DFT results

At the r2SCAN level, MgBe5S2Te4 (P3m1) (-1.5% uniaxial strain along [0001]) shows an energy relative to the unstrained structure of 1.986 meV atom⁻¹ and a uniaxial stress (tension positive) of -2.001 GPa. At the r2SCAN level, thortveitite (Sc2Si2O7) (C2/m) (+2.4% biaxial strain in the (001) plane, other dimensions held) shows an energy relative to the unstrained structure of 15.21 meV atom⁻¹ and an average in-plane normal stress (+ tensile, − compressive) of 8.400 GPa. According to PET-MAD-S 1.6+D3(BJ) (machine-learned potential), InGa2Al3Sb6 (P3m1, trigonal) (-2% isotropic strain within the (11-20) plane) has an energy relative to the unstrained structure of 7.713 meV atom⁻¹ and an average in-plane normal stress (+ tensile, − compressive) of -2.126 GPa. At the MEAM (force field) level, wurtzite AlN (-3.6% isotropic strain within the (10-10) plane) shows an energy relative to the unstrained structure of 23.06 meV atom⁻¹ and an average in-plane normal stress (+ tensile, − compressive) of -9.792 GPa. At the PBEsol level, MgCd3Hg2Te6 (P3m1, trigonal) (+3.6% [1-100] uniaxial strain, lateral dimensions fixed) shows an energy relative to the unstrained structure of 7.947 meV atom⁻¹ and a uniaxial stress (tension positive) of 2.006 GPa. At the MS0 level, hexagonal ZnTe (P63mc, hexagonal) ([11-20]–[0001] shear strain: +1.2%) shows an energy relative to the unstrained structure of -0.166 meV atom⁻¹ and a shearing stress of 0.011 GPa. According to PBEsol, ordered Sc0.5Al0.5N (I41/amd, tetragonal) (-4.5% isotropic strain within the (110) plane) has an energy relative to the unstrained structure of 75.56 meV atom⁻¹ and an average in-plane normal stress (+ tensile, − compressive) of -28.77 GPa. According to PET-OMat-S (machine-learned potential), BeZnS2 (P-4m2, tetragonal) (ε_biax = +3% in the (001) plane, all other strains zero) has an energy relative to the unstrained structure of 16.04 meV atom⁻¹ and an average in-plane normal stress (+ tensile, − compressive) of 4.702 GPa. At the r2SCAN level, Cs2AgBiBr6 double perovskite (ε_biax = +1.5% in the (001) plane, all other strains zero) shows an energy relative to the unstrained structure of 2.513 meV atom⁻¹ and an average in-plane normal stress (+ tensile, − compressive) of 0.760 GPa. At the r2SCAN+rVV10 level, Sn2Ge2SSe3 (Pm, monoclinic) (ε_biax = +3% in the (001) plane, all other strains zero) shows an energy relative to the unstrained structure of 11.58 meV atom⁻¹ and an average in-plane normal stress (+ tensile, − compressive) of 2.302 GPa. According to LDA, ordered Mg0.75Cd0.25S (P-43m, cubic) (-1.5% [001] uniaxial strain) has an energy relative to the unstrained structure of 0.484 meV atom⁻¹ and a uniaxial stress (tension positive) of -0.439 GPa. At the PET-OMat-S (machine-learned potential) level, delta-Pd2Al3 (P-3m1) (+2% biaxial strain in the (11-20) plane) shows an energy relative to the unstrained structure of 8.550 meV atom⁻¹ and an average in-plane normal stress (+ tensile, − compressive) of 4.073 GPa. At the rev-vdW-DF2 level, HfZrPtSe6 (P3m1, trigonal) (-0.5% isotropic strain within the (0001) plane) shows an energy relative to the unstrained structure of 0.573 meV atom⁻¹ and an average in-plane normal stress (+ tensile, − compressive) of -0.747 GPa. According to PET-OMat-S (machine-learned potential), ZrO2 (Pca21) (-0.5% biaxial strain in the (010) plane) has an energy relative to the unstrained structure of 0.642 meV atom⁻¹ and an average in-plane normal stress (+ tensile, − compressive) of -1.809 GPa. According to MACE-MPA-0+D3(BJ) (machine-learned potential), InGa3P3As (Amm2, orthorhombic) (+1% [001] uniaxial strain) has an energy relative to the unstrained structure of 0.509 meV atom⁻¹ and a uniaxial stress (tension positive) of 0.725 GPa. According to PET-OMat-S (machine-learned potential), BeAg2TiS4 (I-42m, tetragonal) (-2% [100] uniaxial strain) has an energy relative to the unstrained structure of 0.923 meV atom⁻¹ and a uniaxial stress (tension positive) of -0.718 GPa. At the LDA level, tetragonal rutile SnO2 (+2% isotropic strain within the (100) plane) shows an energy relative to the unstrained structure of 6.651 meV atom⁻¹ and an average in-plane normal stress (+ tensile, − compressive) of 4.409 GPa. At the r2SCAN+D4 level, In3AlAs4 (R3m) (+2.4% uniaxial strain along [11-20], other dimensions held) shows an energy relative to the unstrained structure of 5.177 meV atom⁻¹ and a uniaxial stress (tension positive) of 2.533 GPa. At the SevenNet-l3i5 (machine-learned potential) level, Lu2OSeF2 (R-3m) (-2% biaxial strain in the (11-20) plane) shows an energy relative to the unstrained structure of 6.609 meV atom⁻¹ and an average in-plane normal stress (+ tensile, − compressive) of -3.702 GPa. According to r2SCAN, MgCdSTe (R3m, rhombohedral) (-1% isotropic strain within the (0001) plane) has an energy relative to the unstrained structure of 1.716 meV atom⁻¹ and an average in-plane normal stress (+ tensile, − compressive) of -0.879 GPa. At the r2SCAN+D3(BJ) level, Ac2SeSBr2 (P-4m2, tetragonal) (+0.5% isotropic strain within the (001) plane) shows an energy relative to the unstrained structure of 0.553 meV atom⁻¹ and an average in-plane normal stress (+ tensile, − compressive) of 0.543 GPa. According to PBEsol, Mg2C3 (C2/m, monoclinic) (+1.2% [001] uniaxial strain) has an energy relative to the unstrained structure of 0.345 meV atom⁻¹ and a uniaxial stress (tension positive) of 0.911 GPa. At the EAM (force field) level, NiAg5 (Cmmm, orthorhombic) (-0.75% isotropic strain within the (001) plane) shows an energy relative to the unstrained structure of 0.592 meV atom⁻¹ and an average in-plane normal stress (+ tensile, − compressive) of -0.784 GPa. According to r2SCAN+rVV10, zinc-blende BeSe (F-43m) (+1% biaxial strain in the (001) plane) has an energy relative to the unstrained structure of 1.468 meV atom⁻¹ and an average in-plane normal stress (+ tensile, − compressive) of 1.410 GPa.